compound  case  method  remark  result
gaseous BeCl2  name: beryllium dichloride  ωB97X-D3(BJ)  -  zero-point energy 0.125 eV
gaseous MoCp2(OMe)2⁻  quartet, rearranged, anion of: bis(cyclopentadienyl)dimethoxomolybdenum  ωB97X-D3(BJ)  a ground state's spin is unsure  zero-point energy 6.777 eV
gaseous CFCl2Br⁺  doublet, in loosely held pieces, cation of: bromodichlorofluoromethane  ωB97X-D3(BJ)  -  zero-point energy 0.297 eV; lowest harmonic wavenumber 55 cm-1; highest harmonic wavenumber 1408 cm-1
gaseous Mo(CO)4(PF3)  name: tetracarbonyl(trifluorophosphine)molybdenum  ωB97X-D3(BJ)  -  zero-point energy 1.201 eV